First-principles data

DFT (r2SCAN) gives one impact of a neutral 25 eV Ar atom on (2×1)-reconstructed silicon (100) surface with one fluorine atom bonded to each dimer atom (incident along the normal, aimed at a point 0.1 Å from the middle of the widest gap between the top atoms, on a line that passes 1.89 Å from Si 1.2 Å below the top and 0.15 Å from Si 2.5 Å below the top, slab at 0 K, at the moment of the greatest force on the projectile) (remark: not checked against measurements; one trajectory, not a mean) a potential energy (relative to the slab at rest and the projectile far away) of 13.94 eV.

rev-vdW-DF2 gives the elementary step CH3CH2CH2C* + * → CH2CH2CH2C* + H* on Ru(0001) (remark: not checked against measurements) a reaction energy (each species adsorbed separately) of -0.31 eV.